Simulation summary

| crystal | case | method | remark | portion of the band attributable to the stated motion [%] |
|---|---|---|---|---|
| SiO₂(101) (α-cristobalite, 4.9 single silanols/nm²) | band of the rock of CH3 bonded to C (the lower in wavenumber of 2 such; 2 modes per cell) at the reacting site after the step O-H* + Hf(MeCp)2Me(OMe) → O-Hf(MeCp)2(OMe)* + CH4, 1.6 nm² cell | r²SCAN+rVV10 | the product may have lower forms | 65 |